With HISS, we obtain for the Cl<sub>S</sub> defect in 2H-WS<sub>2</sub> [P6<sub>3</sub>/mmc] (net magnetization 0 μB (q = +1), 1 μB (q = 0)) (remark: such values missed their lab check) a vertical emission energy for radiative electron capture at charge state +1 of 0.35 eV, a vertical defect-to-conduction-band transition energy, initial charge 0 of 1.05 eV, a vertical emission energy for radiative hole capture at charge state 0 of 0.60 eV and a vertical photoionisation energy for hole release from charge state +1 of 1.30 eV.